First-principles data

## amorphous In-Ga-Zn-O (In:Ga:Zn = 1:3:2), O atom (bonded to 1 In, 2 Ga and 1 Zn at 1.83 to 2.52 Å), defect-free quenched configuration #8
LAK on r2SCAN geometries results
remark: such values missed their lab check; a learned potential made the glass
¹⁷O quadrupole coupling C_Q (eQV_zz/h): -2.04 MHz